Simulation summary

According to r²SCAN, GeMgRhRu in F-43m has an interband imaginary permittivity ε″ at 0.5 eV of 25, an interband imaginary permittivity ε″ at 0.75 eV of 11, an interband imaginary permittivity ε″ at 1 eV of 6.6, an interband imaginary permittivity ε″ at 1.25 eV of 5.9, an interband imaginary permittivity ε″ at 1.5 eV of 7.6 and an interband imaginary permittivity ε″ at 2 eV of 15.
According to r²SCAN, MgAg3Au2 in Cmmm has an interband imaginary permittivity ε″ at 0.5 eV of 110, an interband imaginary permittivity ε″ at 0.75 eV of 51, an interband imaginary permittivity ε″ at 1 eV of 19, an interband imaginary permittivity ε″ at 1.25 eV of 9.7, an interband imaginary permittivity ε″ at 1.5 eV of 6.0 and an interband imaginary permittivity ε″ at 2 eV of 4.1.
According to r²SCAN, IrSiY2 in P21/m has an interband imaginary permittivity ε″ at 0.5 eV of 64, an interband imaginary permittivity ε″ at 0.75 eV of 54, an interband imaginary permittivity ε″ at 1 eV of 40, an interband imaginary permittivity ε″ at 1.25 eV of 25, an interband imaginary permittivity ε″ at 1.5 eV of 18 and an interband imaginary permittivity ε″ at 2 eV of 12.
According to r²SCAN, Au9Ga2Bi in P6/mmm has an interband imaginary permittivity ε″ at 3 eV of 9.9 and an interband imaginary permittivity ε″ at 5 eV of 5.4.
According to r²SCAN, AsSiZr in Pnma has an interband imaginary permittivity ε″ at 3 eV of 21 and an interband imaginary permittivity ε″ at 5 eV of 15.
According to r²SCAN, AuPd9Te2 in P4/mmm has an interband imaginary permittivity ε″ at 0.5 eV of 62, an interband imaginary permittivity ε″ at 0.75 eV of 62, an interband imaginary permittivity ε″ at 1 eV of 60, an interband imaginary permittivity ε″ at 1.25 eV of 52, an interband imaginary permittivity ε″ at 1.5 eV of 37 and an interband imaginary permittivity ε″ at 2 eV of 26.
At the r²SCAN level, Ti3Pd5 in Ibam shows an interband imaginary permittivity ε″ at 0.5 eV of 56, an interband imaginary permittivity ε″ at 0.75 eV of 38, an interband imaginary permittivity ε″ at 1 eV of 32, an interband imaginary permittivity ε″ at 1.25 eV of 26, an interband imaginary permittivity ε″ at 1.5 eV of 24 and an interband imaginary permittivity ε″ at 2 eV of 23.
At the r²SCAN level, Au4Ba2Ge5 in Fmmm shows an interband imaginary permittivity ε″ at 3 eV of 13 and an interband imaginary permittivity ε″ at 5 eV of 6.2.
At the r²SCAN level, AgCu4Gd in F-43m shows an interband imaginary permittivity ε″ at 3 eV of 9.2 and an interband imaginary permittivity ε″ at 5 eV of 6.9.
According to r²SCAN, CrZn3Zr4 in P4/mmm has an interband imaginary permittivity ε″ at 3 eV of 18 and an interband imaginary permittivity ε″ at 5 eV of 7.0.
At the r²SCAN level, As3BiPt4Sr2 in P-4m2 shows an interband imaginary permittivity ε″ at 3 eV of 9.6 and an interband imaginary permittivity ε″ at 5 eV of 7.6.
According to r²SCAN, Ti3AgC in Pm-3m has an interband imaginary permittivity ε″ at 3 eV of 10 and an interband imaginary permittivity ε″ at 5 eV of 7.4.
According to r²SCAN, Ca3RhAg in Fmmm has an interband imaginary permittivity ε″ at 0.5 eV of 45, an interband imaginary permittivity ε″ at 0.75 eV of 35, an interband imaginary permittivity ε″ at 1 eV of 30, an interband imaginary permittivity ε″ at 1.25 eV of 25, an interband imaginary permittivity ε″ at 1.5 eV of 18 and an interband imaginary permittivity ε″ at 2 eV of 11.
According to r²SCAN, B3NiTa in Cmcm has an interband imaginary permittivity ε″ at 0.5 eV of 60, an interband imaginary permittivity ε″ at 0.75 eV of 50, an interband imaginary permittivity ε″ at 1 eV of 36, an interband imaginary permittivity ε″ at 1.25 eV of 31, an interband imaginary permittivity ε″ at 1.5 eV of 29 and an interband imaginary permittivity ε″ at 2 eV of 22.
At the r²SCAN level, Fe6CoRh in Cmmm shows an interband imaginary permittivity ε″ at 3 eV of 17 and an interband imaginary permittivity ε″ at 5 eV of 6.4.
According to r²SCAN, Au2Ge4Pd in P2/m has an interband imaginary permittivity ε″ at 3 eV of 12 and an interband imaginary permittivity ε″ at 5 eV of 7.1.
According to r²SCAN, Ca2MgZn2 in Immm has an interband imaginary permittivity ε″ at 3 eV of 4.1 and an interband imaginary permittivity ε″ at 5 eV of 3.4.
At the r²SCAN level, Fe4VZr in F-43m shows an interband imaginary permittivity ε″ at 3 eV of 15 and an interband imaginary permittivity ε″ at 5 eV of 9.7.
According to r²SCAN, AlBaGa in P4/nmm has an interband imaginary permittivity ε″ at 3 eV of 18 and an interband imaginary permittivity ε″ at 5 eV of 4.7.
At the r²SCAN level, Ca2Ag4Zn3In in P-4m2 shows an interband imaginary permittivity ε″ at 3 eV of 2.9 and an interband imaginary permittivity ε″ at 5 eV of 4.1.
According to r²SCAN, Ca2RhZn6 in P-3m1 has an interband imaginary permittivity ε″ at 3 eV of 9.0 and an interband imaginary permittivity ε″ at 5 eV of 3.6.
At the r²SCAN level, RhZn in C2/m shows an interband imaginary permittivity ε″ at 0.5 eV of 38, an interband imaginary permittivity ε″ at 0.75 eV of 41, an interband imaginary permittivity ε″ at 1 eV of 45, an interband imaginary permittivity ε″ at 1.25 eV of 38, an interband imaginary permittivity ε″ at 1.5 eV of 31 and an interband imaginary permittivity ε″ at 2 eV of 28.
According to r²SCAN, IrPdCuSn in F-43m has an interband imaginary permittivity ε″ at 3 eV of 9.2 and an interband imaginary permittivity ε″ at 5 eV of 6.9.
According to r²SCAN, AuRh3Zn4 in Pmmm has an interband imaginary permittivity ε″ at 0.5 eV of 48, an interband imaginary permittivity ε″ at 0.75 eV of 29, an interband imaginary permittivity ε″ at 1 eV of 22, an interband imaginary permittivity ε″ at 1.25 eV of 22, an interband imaginary permittivity ε″ at 1.5 eV of 22 and an interband imaginary permittivity ε″ at 2 eV of 20.
According to r²SCAN, NiZn5 in P-62m has an interband imaginary permittivity ε″ at 3 eV of 17 and an interband imaginary permittivity ε″ at 5 eV of 6.4.
At the r²SCAN level, CuGa3Y in I4mm shows an interband imaginary permittivity ε″ at 3 eV of 20 and an interband imaginary permittivity ε″ at 5 eV of 7.8.
According to r²SCAN, Ag4RhSc5 in P4/mmm has an interband imaginary permittivity ε″ at 0.5 eV of 47, an interband imaginary permittivity ε″ at 0.75 eV of 18, an interband imaginary permittivity ε″ at 1 eV of 11, an interband imaginary permittivity ε″ at 1.25 eV of 7.3, an interband imaginary permittivity ε″ at 1.5 eV of 6.8 and an interband imaginary permittivity ε″ at 2 eV of 6.3.
At the r²SCAN level, Y3Ru2Ir in P4/mmm shows an interband imaginary permittivity ε″ at 3 eV of 9.3 and an interband imaginary permittivity ε″ at 5 eV of 11.
At the r²SCAN level, Co2GaMnN in P4/mmm shows an interband imaginary permittivity ε″ at 0.5 eV of 45, an interband imaginary permittivity ε″ at 0.75 eV of 34, an interband imaginary permittivity ε″ at 1 eV of 24, an interband imaginary permittivity ε″ at 1.25 eV of 21, an interband imaginary permittivity ε″ at 1.5 eV of 16 and an interband imaginary permittivity ε″ at 2 eV of 17.
According to r²SCAN, Cu2Ga5La in Immm has an interband imaginary permittivity ε″ at 3 eV of 17 and an interband imaginary permittivity ε″ at 5 eV of 7.3.
At the r²SCAN level, ScZrRuRh in P4mm shows an interband imaginary permittivity ε″ at 3 eV of 13 and an interband imaginary permittivity ε″ at 5 eV of 14.
At the r²SCAN level, Ga3Ir2Sr2 in C2/m shows an interband imaginary permittivity ε″ at 0.5 eV of 60, an interband imaginary permittivity ε″ at 0.75 eV of 38, an interband imaginary permittivity ε″ at 1 eV of 31, an interband imaginary permittivity ε″ at 1.25 eV of 26, an interband imaginary permittivity ε″ at 1.5 eV of 21 and an interband imaginary permittivity ε″ at 2 eV of 12.